DFT results

When a single Cu adatom at a close-packed step of Au(100) is calculated with transition-state theory on PBEsol with r²SCAN+rVV10's prefactor (remark: the same calculation in r2SCAN+rVV10 missed its lab check on barriers), the rate per path of hopping along the step's foot (25 °C) is 450 s⁻¹, the rate per path of hopping along the step's foot (100 °C) is 47000 s⁻¹, the rate per path of hopping along the step's foot (250 °C) is 9.3e+06 s⁻¹ and the rate per path of hopping along the step's foot (400 °C) is 1.7e+08 s⁻¹.
When a stepped Pd(100) surface with a single W adatom at a close-packed step is calculated with transition-state theory on RPBE with PBEsol's prefactor (remark: the same calculation in r2SCAN+rVV10 missed its lab check on barriers; the adatom is metastable, as it's lower once it enters or rearranges the surface; the program warned about an electronic state; the slab's magnetism may be an artefact), the rate per path of hopping along the step's foot (25 °C) is 3.5e-08 s⁻¹, the rate per path of hopping along the step's foot (100 °C) is 0.00037 s⁻¹, the rate per path of hopping along the step's foot (250 °C) is 14 s⁻¹ and the rate per path of hopping along the step's foot (400 °C) is 4900 s⁻¹.